Computed values

Compound  System  Method  Remark  Gibbs energy rise at 25 °C (between the two points that set ωB97M-V's barrier) [kJ/mol]
aqueous cleavage of the Si-Cl bond of Si(OSiH3)(OH)2-Cl (a cluster model of SiO2 with leftover Cl) by water (helped by HF)  with 3 extra explicit water molecules and 1 M etchant, via an associative route  B3LYP-D4/C-PCM  this method missed its lab check  53.2
aqueous cleavage of the Si-H bond of Si(OSiH3)3-H (a cluster model of silicon's native oxide) by water (helped by NH3)  with 3 extra explicit water molecules and 1 M etchant, via an associative route  B3LYP-D4/C-PCM  this method missed its lab check  94.9
the aqueous cleavage of the Si-O bond of Si(OH)3-OH by H2SO4  3 further explicit waters, etchant at 1 mol/L, its parts already together, associative path  B3LYP-D4/C-PCM  this method missed its lab check  50.8
the aqueous oxidation of the Ge-Si bond of Ge(OH)3-SiH3 (a cluster model of SiGe) by H2O2  3 further explicit waters, etchant at 1 mol/L, multistep oxidation  B3LYP-D4/C-PCM  this method missed its lab check; ωB97M-V's barriers for Ge and SiGe are far above those from measured etch rates  76.4
aqueous cleavage of the Ge-Ge bond of GeH2(GeH3)-GeH3 (a cluster model of germanium) by HF with HCl  3 extra explicit H2O, [preassociated etchant] = 1 M, direct route, no adduct  B3LYP-D4/C-PCM  this method missed its lab check; ωB97M-V's barriers for Ge and SiGe are far above those from measured etch rates  165.5
breaking of the Si–O linkage by H₃PO₄ in water for phosphosilicate glass modeled as the Si(OH)₃-OPO(OH)₂ cluster  with 3 extra explicit water molecules and 1 M etchant, via an associative route  B3LYP-D4/C-PCM  this method missed its lab check  46.3
Y–O hydrolysis (cluster: Y(OH)₂(H₂O)-OY(OH)₂(H₂O), model for: Y₂O₃, reagent and solvent: water)  3 extra explicit H2O, pure water, hydrolysis reaction  B3LYP-D4/C-PCM  this method missed its lab check; rough, as its top isn't a saddle; the metal has fewer neighbors than in many solids, so may react far more easily than its film; the metal may hold too few waters; ωB97M-V's barriers on metals are below measured ones; forms with a further bridge, which can be much lower, were left out  25.9
Si-C hydrolysis step in acidic wet etching of low-k OSG (modeled by the Si(CH₃)₃-CH₃ cluster) with aqueous H₃O⁺  3 extra explicit H2O, [etchant] = 1 M, dissociative mechanism  B3LYP-D4/C-PCM  this method missed its lab check; probably too high, as the hydronium must stay beside the bond  159.0
cleavage of the Al-O bond in Al(OH)₂(H₂O)-OSi(OH)₃ (a model cluster for Al silicate) by aqueous H₃PO₄  explicit solvation by 3 further H2O, 1 mol dm⁻³ etchant, mechanism in which the metal first coordinates the new ligand  B3LYP-D4/C-PCM  this method missed its lab check; the metal has fewer neighbors than in many solids, so may react far more easily than its film; the metal may hold too few waters; ωB97M-V's barriers on metals are below measured ones; forms with a further bridge, which can be much lower, were left out  36.6
wet-etch step in which aqueous HF₂⁻ breaks the Si-Ge bond of Si(OSiH₃)₃-GeH₃ (cluster model for SiGe with native oxide on top)  with 3 extra explicit water molecules and 1 M etchant, via an associative route  B3LYP-D4/C-PCM  this method missed its lab check; B3LYP-D4 and ωB97M-V disagree, so the saddle may be misplaced; ωB97M-V's barriers for Ge and SiGe are far above those from measured etch rates  89.8
aqueous cleavage of the Si-N bond of SiCl(OH)2-NHSiH3 (a cluster model of nitride with leftover Cl) by HF with H3O⁺  microsolvated by 3 additional H2O, c(preassociated etchant) = 1 mol/L, associative path  B3LYP-D4/C-PCM  this method missed its lab check; ωB97M-V's Si-N barriers are far below those from measured etch rates  48.1
F⁻-induced Zr–N scission under aqueous conditions in the Zr(OH)₃-NHZr(OH)₃ cluster model of an oxidized zirconium nitride surface  explicit solvation by 3 further H2O, 1 mol dm⁻³ etchant, mechanism in which the metal first coordinates the new ligand  B3LYP-D4/C-PCM  this method missed its lab check; the metal has fewer neighbors than in many solids, so may react far more easily than its film; the metal may hold too few waters; ωB97M-V's barriers on metals are below measured ones; forms with a further bridge, which can be much lower, were left out  56.3